First-principles data

PBEsol run on hexagonal Gd1 K1 Po2 (P6_3/mmc, No. 194) finished: directional harmonic mean hole mass ⟨1/mh*⟩⁻¹ = 0.264 mₑ, G_VRH = 14.34 GPa, E_VRH = 36.23 GPa, elastic stiffness c11 = 44.25 GPa, elastic stiffness c12 = 17.13 GPa, elastic stiffness c13 = 16.54 GPa
PBEsol run on orthorhombic Ag1 Al1 S1 Se1 (I2_12_12_1, No. 24) (remark: doubtful) finished: directional harmonic mean hole mass ⟨1/mh*⟩⁻¹ = 0.539 mₑ
PBEsol run on orthorhombic Al2 In2 P1 Sb3 (Pmm2, No. 25) finished: directional harmonic mean hole mass ⟨1/mh*⟩⁻¹ = 0.093 mₑ, G_VRH = 26.47 GPa, E_VRH = 68.17 GPa, Voigt-Reuss-Hill Poisson ratio ν_VRH = 0.287, empirical Vickers hardness estimate = 3.998 GPa
PBEsol run on tetragonal Cd4 Mg1 Te5 (I-4, No. 82) finished: directional harmonic mean hole mass ⟨1/mh*⟩⁻¹ = 0.201 mₑ, G_VRH = 13.50 GPa, E_VRH = 36.42 GPa, elastic stiffness c11 = 54.87 GPa, elastic stiffness c12 = 30.85 GPa
r²SCAN run on monoclinic Ag2 S2 Se2 Si1 Zn1 (Pc, No. 7) (remark: doubtful) finished: directional harmonic mean hole mass ⟨1/mh*⟩⁻¹ = 0.972 mₑ
r2SCAN+rVV10 run on rhombohedral Al1 O6 Sc1 Y2 (R-3, No. 148) finished: directional harmonic mean hole mass ⟨1/mh*⟩⁻¹ = 0.980 mₑ
HSE06 run on monoclinic O12 Si1 Sn5 (Cm, No. 8) finished: directional harmonic mean hole mass ⟨1/mh*⟩⁻¹ = 4.587 mₑ
r2SCAN+D3(BJ) run on tetragonal Ge1 S4 Si1 (I4_1/a, No. 88) finished: directional harmonic mean hole mass ⟨1/mh*⟩⁻¹ = 0.939 mₑ, max. Γ phonon freq. (computed cell) = 595.5 cm^-1, mixing enthalpy with respect to P42/nmc GeS2 and P42/nmc SiS2 = -4.088 meV per atom